Q: What does DFT (PBEsol) give for Cd5Hg2S6Se [Imm2] (-1% uniaxial strain along [100])?
A: The E_strain is 0.383 meV/atom and the uniaxial stress (tension positive) is -0.483 GPa.

Q: What does r2SCAN+SOC give for ordered Rb0.5Li0.5Br [Immm, #71] (uniaxial ε_[100] = +1.5%, ε⊥ = 0)?
A: The E_strain is 0.654 meV/atom and the uniaxial stress (tension positive) is 0.437 GPa.